Hf3Si2 (space group P4/mbm), neutral Hf vacancy (6-fold site), 30-atom cell by r2SCAN meta-GGA => mean outward NN displacement Δr around the defect -0.026 Å, maximum host-atom displacement 0.052 Å
trigonal MoN (space group P31c), neutral Mo vacancy (site 2 of 2), 48-atom supercell by DFT-LDA => mean outward NN displacement Δr around the defect -0.005 Å, maximum host-atom displacement 0.164 Å